Formula, Symmetry, Functional, Cell volume per atom [A^3/atom]
In2AgCa6, #164, r2SCAN, 31.0